{"compound": "Cs2HfS3", "space_group": "#63", "system": "temperature: 50", "method": "r2SCAN+rVV10", "lattice thermal conductivity in its best direction at 50 K by the Boltzmann equation in r2SCAN [W/(m K)]": 4.28, "mean lattice thermal conductivity with one isotope of each element at 50 K by the Boltzmann equation in r2SCAN [W/(m K)]": 3.49, "share of the heat-carrying phonons' scattering that is by four-phonon collisions at 50 K by the Boltzmann equation in r2SCAN [%]": 4.7, "free path beyond which half of the heat is carried at 50 K by the Boltzmann equation in r2SCAN [nm]": 114.9, "lattice thermal conductivity along a at 50 K by the Boltzmann equation in r2SCAN [W/(m K)]": 2.82, "lattice thermal conductivity along b at 50 K by the Boltzmann equation in r2SCAN [W/(m K)]": 3.33}